First-principles data

Calculations on Ni2Lu Laves phase [Fd-3m, No. 227] with r2SCAN yield a reflectivity at 450 nm of 54 %, a reflectivity at 550 nm of 63 %, a reflectivity at 633 nm of 61 % and a reflectivity at 650 nm of 62 %.
Calculations on InGaSn5 [P4/mmm] with r2SCAN yield a reflectivity at 450 nm of 84 %, a reflectivity at 550 nm of 84 %, a reflectivity at 633 nm of 85 % and a reflectivity at 650 nm of 85 %.
With r2SCAN, we obtain for La5PdGa2 [Pbam] a reflectivity at 450 nm of 55 %, a reflectivity at 550 nm of 59 %, a reflectivity at 633 nm of 59 % and a reflectivity at 650 nm of 59 %.
Calculations on Ag6SF5 [C2/m, No. 12] with r2SCAN yield a reflectivity at 450 nm of 13 %, a reflectivity at 550 nm of 15 %, a reflectivity at 633 nm of 16 % and a reflectivity at 650 nm of 16 %.
Calculations on Mg8Cu2In [C2/m] with r2SCAN yield a reflectivity at 450 nm of 83 %, a reflectivity at 550 nm of 84 %, a reflectivity at 633 nm of 84 % and a reflectivity at 650 nm of 84 %.
Calculations on InAu2Sr [R-3m, No. 166] with r2SCAN yield a reflectivity at 450 nm of 33 %, a reflectivity at 550 nm of 64 %, a reflectivity at 633 nm of 69 % and a reflectivity at 650 nm of 70 %.
With r2SCAN, we obtain for Nb4SnC2Se [P-6m2] a reflectivity at 450 nm of 44 %, a reflectivity at 550 nm of 55 %, a reflectivity at 633 nm of 58 % and a reflectivity at 650 nm of 60 %.
Calculations on SnAuNb4B2 [P-6m2, No. 187] with r2SCAN yield a reflectivity at 450 nm of 49 %, a reflectivity at 550 nm of 47 %, a reflectivity at 633 nm of 47 % and a reflectivity at 650 nm of 47 %.